According to r2SCAN meta-GGA, Na3Ce2NpN6 in C2/m, #12 has a conduction-band effective mass of 27.00 m₀.